{"formula": "In2Ga2SSe3", "sg": "#156", "xc": "r2SCAN+D4", "remark": "doubtful: it includes the strain energy of another functional's geometry", "formation energy [eV/atom]": -0.65}
{"formula": "Ge4SeTe3", "sg": "#12", "xc": "DFT-r2SCAN", "formation energy [eV/atom]": -0.02}
{"formula": "InGa3N4", "sg": "#156", "xc": "SCAN", "remark": "doubtful: it includes the strain energy of another functional's geometry", "formation energy [eV/atom]": -0.39}
{"formula": "Rb2PbSnIBr5", "sg": "#47", "xc": "DFT-PBEsol", "formation energy [eV/atom]": -1.28}
{"formula": "Zr3W2Si3", "sg": "P63/mcm", "xc": "DFT-PBEsol", "formation energy [eV/atom]": -0.71}
{"formula": "BaSrGe2S6", "sg": "#187", "xc": "RPBE", "remark": "doubtful: it includes the strain energy of another functional's geometry", "formation energy [eV/atom]": -0.91}
{"formula": "Ba3SrTaNbO9", "sg": "P3m1", "xc": "MACE-MPA-0 (machine-learned potential)", "formation energy [eV/atom]": -3.06}
{"formula": "Ba2BiTaO6", "sg": "#148", "xc": "DFT-PBEsol", "formation energy [eV/atom]": -2.59}
{"formula": "Pd2NBr", "sg": "#77", "xc": "PET-MAD-S 1.6 (machine-learned potential)", "formation energy [eV/atom]": 0.35}
{"formula": "Mg2ZrTiO6", "sg": "I4mm", "xc": "DFT-PBEsol", "formation energy [eV/atom]": -2.85}
{"formula": "hexagonal antiperovskite LiBa3N", "xc": "optB88-vdW", "formation energy [eV/atom]": -0.50}
{"formula": "C14 TiCr2", "sg": "P63/mmc", "xc": "DFT-r2SCAN", "formation energy [eV/atom]": 0.10}
{"formula": "Pb4IBr7", "sg": "#8", "xc": "PET-OMAD-S (machine-learned potential)", "formation energy [eV/atom]": -0.97}
{"formula": "TiSnS4", "sg": "#74", "xc": "PBE+rVV10L", "formation energy [eV/atom]": -0.85}
{"formula": "BeY3PS4", "sg": "#215", "xc": "DFT (LDA)", "formation energy [eV/atom]": -1.72}
{"formula": "SnSiO4", "sg": "#4", "xc": "DFT-PBE", "formation energy [eV/atom]": -2.05}